First-principles data

| formula | system | theory | remark | result |
|---|---|---|---|---|
| zinc-blende InP | P antisite on the In site neighboring a P antisite on the In site (P_In–P_In), in the q = -2 charge state | r2SCAN | such values missed their lab check, which had only other elements; one k-point can split like atoms by about 0.3 eV | initial-state In 3d binding-energy shift from the perfect crystal (one atom 4.8 Å from the defect's centre, the 2nd highest in value of 3 sorts there) -0.28 eV; initial-state In 3d binding-energy shift from the perfect crystal (one atom 4.8 Å from the defect's centre, the highest in value of 3 sorts there) -0.01 eV; initial-state P 2p binding-energy shift from the perfect crystal (one atom 4.9 Å from the defect's centre) -0.37 eV; initial-state P 2p binding-energy shift from the perfect crystal (one atom 5.3 Å from the defect's centre) -0.95 eV; initial-state In 3d binding-energy shift from the perfect crystal (mean over 2 atoms 6.4 Å from the defect's centre) -0.60 eV; initial-state In 3d binding-energy shift from the perfect crystal (one atom 6.5 Å from the defect's centre) -0.59 eV |
| c-In2O3 | substitutional Hf on the In site neighboring substitutional Zn on the In site (Hf_In–Zn_In), charge state 0, In site with 6 O neighbours at 2.13–2.23 Å and In site with 6 O neighbours at 2.18 Å | r2SCAN | such values missed their lab check, which had only other elements | initial-state In 3d binding-energy shift from the perfect crystal (one atom 2.9 Å from the defect's centre) -0.02 eV; initial-state In 3d binding-energy shift from the perfect crystal (mean over 2 atoms 4.3 Å from the defect's centre) -0.14 eV; initial-state In 3d binding-energy shift from the perfect crystal (one atom 4.9 Å from the defect's centre) -0.17 eV |